First-principles data

Crystal & Symmetry & Functional & Result \\
\hline
Ta3Nb3Pd2 & C2/m, #12 & r2SCAN & ρλ along the worst axis 12.7 ×10⁻¹⁶ Ω m² \\
strontium titanium oxide (SrTiO3) & P6_3/mmc, #194 & r2SCAN & average QTAIM charge of Sr 1.64 e; average QTAIM charge of Ti 2.32 e; average QTAIM charge of O -1.32 e \\
Y6MgSi2Se14 & P3 & r2SCAN & mh* (ab plane) 1.7 mₑ; mh* along c 4.0 mₑ \\
Cs3Nb2Br9 & P6_3/mmc, #194 & r2SCAN+rVV10 & V/N 33 Å³ per atom \\